First-principles data

## F adlayer on the Ru(0001) surface, 1.02 nm² cell
optB88-vdW//rev-vdW-DF2 results
remark: a forced packing, past saturation
adlayer formation energy per adsorbate at 23.6/nm², with gas-phase F₂ as the reference state: -1.56 eV